Calculated properties

Compound; System; Theory; Calculated maximum bandgap in the neighbourhood of the Fermi energy [eV]; Calculated energy of the lowest unoccupied state relative to the highest occupied state [eV]
orthorhombic CaGe2O5; Si dopant on an O site (site 3 of 4), substitution level 1/20; DFT (r2SCAN); 1.864; 1.864